Computed values

We ran DFT (PBEsol) on a lone Cu adatom on a double pseudomorphic Ni layer supported on Cu(100) (remark: the added element's arrangement is assumed) and found that its place-exchange energy with a surface atom is 0.330 eV.

We ran RPBE on a single Mo adatom on Sn-substituted Co(0001) (Sn in 1/4 of the top layer) (remark: the adatom is metastable, as it's lower once it enters or rearranges the surface; the added element's arrangement is assumed) and found that its place-exchange energy with a surface atom is -1.328 eV.

When a single Mo adatom on W(110) with Mg in a quarter of its top layer is calculated with r2SCAN+rVV10 (remark: the added element's arrangement is assumed), the place-exchange energy with a surface atom is -1.694 eV.

We ran r2SCAN+rVV10 on a Ru adatom on Mo(211) (remark: the program warned about an electronic state; the slab's magnetism may be an artefact) and found that its place-exchange energy with a surface atom is 0.432 eV.